crystal  space group  method  result
Sb2Ga2NAs3  #156  r2SCAN-L  density of states within about 0.2 eV of the Fermi energy 0.215 states/eV per atom
La4SnAsTe2  #10  GGA-PBEsol  density of states within about 0.2 eV of the Fermi energy 0.370 states/eV per atom; polycrystalline shear modulus in the Voigt-Reuss-Hill approximation 31.97 GPa; modulus of elasticity (Hill average) 81.32 GPa; polycrystalline Poisson's ratio ν (Hill average) 0.272; isotropic aggregate V_P 3.963 km s⁻¹; transverse acoustic velocity v_T in polycrystalline form 2.219 km s⁻¹
SrIn  #221  r2SCAN+D3(BJ)-ATM  density of states within about 0.2 eV of the Fermi energy 0.531 states/eV per atom; Fermi velocity averaged over the Fermi surface 8.236 10⁵ m/s; total energy with respect to the R-3m structure -100.8 meV atom⁻¹
TiNb2Si2C5  P3m1  r²SCAN  density of states within about 0.2 eV of the Fermi energy 0.363 states/eV per atom